Calculated properties

At the r2SCAN on r2SCAN+rVV10 geometries level, reacted HCl (split into Cl (on Hf) and H (on O)) on aminated m-HfO$_{2}$(001) with 3.8 bridging NH$_{2}$/nm² and 3.8 bridging OH/nm² (adsorbate coverage of 0.95 per nm²) (remark: the surface is metastable, as it has a lower form; other products may be lower) shows an adsorbate-induced vacuum level shift relative to the adsorbate-free surface of 0.53 eV.